1. gaseous HF, name: hydrogen fluoride: binary-encounter-Bethe (BEB) theory on Hartree-Fock orbitals with an ωB97M-V threshold (remark: not checked against measurements) total ionisation cross section σ_ion for 20 eV electrons 0.181 Å², total ionisation cross section σ_ion for 30 eV electrons 0.702 Å², total ionisation cross section σ_ion for 50 eV electrons 1.28 Å², total ionisation cross section σ_ion for 70 eV electrons 1.54 Å², total ionisation cross section σ_ion for 100 eV electrons 1.67 Å², total ionisation cross section σ_ion for 200 eV electrons 1.56 Å²